- C3NbTa2 (space group Immm, No. 71), (001) slab, 9.4 Å slab: DFT-PBE (remark: doubtful: it includes the strain energy of another functional's geometry) surface energy per unit area 3.3 J/m2
- Al3AsBiSb (space group P3m1, No. 156), (11-20) slab, 8.6 Å slab: DFT-r2SCAN surface energy per unit area 0.5 J/m2
- ordered Ta0.5Nb1.5VC3 (space group C2/m, No. 12), (100) slab, 9.2 Å slab: DFT-r2SCAN (remark: doubtful: it includes the strain energy of another functional's geometry) surface energy per unit area 3.1 J/m2
- hexagonal indium(III) nitride, (11-20) slab, 7.1 Å slab: PET-MAD-S 1.6 (machine-learned potential) surface energy per unit area 1.5 J/m2